Calculated properties

Task: estimate the r2SCAN result for BaCa(O2)2 (P21/c).
Answer: E_form -2.05 eV/atom

Task: estimate the r²SCAN+rVV10 result for triclinic PtGe5As2 (P-1, no. 2).
Answer: E_form -0.14 eV/atom

Q: What does r2SCAN give for triclinic Mg14Ge17N32 (P1, no. 1)?
A: The E_form is -0.63 eV/atom.

Task: estimate the r²SCAN+rVV10 result for tetragonal CuInGeS4 (I-4, no. 82).
Answer: E_form -0.54 eV/atom

Task: estimate the r2SCAN result for monoclinic Ca3PbCdS5 (Cm, no. 8).
Answer: E_form -1.73 eV/atom

Q: What does r²SCAN+rVV10 give for trigonal Bi15MoAs8S12 (P3m1, no. 156)?
A: The E_form is -0.20 eV/atom.

Task: estimate the r2SCAN result for monoclinic Sc5ZrN4 (C2/m, no. 12).
Answer: E_form -1.71 eV/atom

Q: What does r2SCAN give for monoclinic manganese mononitride (C2, no. 5)?
A: The E_form is -0.57 eV/atom.

Task: estimate the rev-vdW-DF2 result for rhombohedral Pm4C2O (R-3m, no. 166).
Answer: E_form -1.05 eV/atom

Task: estimate the HSE06 result for Li4ZnTeO6 (Fdd2).
Answer: E_form -1.75 eV/atom

Q: What does r2SCAN give for Hf2SnGeO8 (I-42m)?
A: The E_form is -2.75 eV/atom.

Q: What does r2SCAN give for CaPtO3 (R-3)?
A: The E_form is -1.72 eV/atom.

Task: estimate the r2SCAN result for trigonal ordered Ba0.1Ca0.9Ir2 (P-3m1, no. 164).
Answer: E_form -0.48 eV/atom

Task: estimate the HSE06+D3 result for 4H-SnS2 (P63mc).
Answer: E_form -0.52 eV/atom
Experimentally, SnS2 (P-3m1) has a formation enthalpy of -40 kcal/mol (298 K).

Q: What does r2SCAN give for hexagonal KCuPtS3 (P6_3/mcm, no. 193)?
A: The E_form is -0.70 eV/atom.

Task: estimate the r²SCAN+U result for triclinic Zr18V2O41 (P-1, no. 2).
Answer: E_form -3.61 eV/atom

Task: estimate the r2SCAN result for monoclinic molybdenum sulfoselenide (Cm, no. 8).
Answer: E_form -0.87 eV/atom

Task: estimate the r²SCAN+rVV10 result for triclinic BC18O2F15 (P-1, no. 2).
Answer: E_form -0.91 eV/atom

Q: What does r²SCAN+rVV10 give for monoclinic YSb3Te6 (P2_1/m, no. 11)?
A: The E_form is -0.48 eV/atom.

Task: estimate the r2SCAN result for orthorhombic Sn2SiSe4 (Pnma, no. 62).
Answer: E_form -0.45 eV/atom

Q: What does r²SCAN+U give for MnAuAlO4 (P2/c)?
A: The E_form is -1.98 eV/atom.

Task: estimate the r2SCAN result for NaTi2W2N5 (R-3m).
Answer: E_form -1.14 eV/atom

Q: What does r2SCAN give for cubic tricalcium diphosphide (Ia-3, no. 206)?
A: The E_form is -1.32 eV/atom.
As measured, Ca3P2 (phase not stated) has a formation enthalpy of -506.3 kJ/mol (298 K).

Q: What does r2SCAN give for cubic Ti6PdAu (F4_132, no. 210)?
A: The E_form is -0.37 eV/atom.

Task: estimate the r2SCAN result for tetragonal CsNa2Th4Mg6P6N4F (I4/mmm, no. 139).
Answer: E_form -1.41 eV/atom

Q: What does r²SCAN+rVV10 give for rhombohedral Sr3Mg2As2Te2 (R-3m, no. 166)?
A: The E_form is -1.53 eV/atom.

Task: estimate the r2SCAN result for orthorhombic ZrRuB (Pmma, no. 51).
Answer: E_form -0.77 eV/atom

Task: estimate the r2SCAN result for tetragonal Y5Si3 (I4/mcm, no. 140).
Answer: E_form -0.72 eV/atom

Task: estimate the r2SCAN result for Pb4La2O11 (P21/c).
Answer: E_form -1.78 eV/atom

Task: estimate the r2SCAN result for cubic Ca3CdF8 (Pm-3m, no. 221).
Answer: E_form -3.82 eV/atom

Q: What does r2SCAN give for Na15Mg4Al7Sn4O30 (P1)?
A: The E_form is -2.37 eV/atom.

Q: What does r²SCAN+U give for cubic PbCu6O8 (Fm-3m, no. 225)?
A: The E_form is -0.84 eV/atom.